First-principles data

mBJ run on K3PrS3 (R3c) (remark: 4f levels left out) finished: theoretical band gap in mBJ = 3.21 eV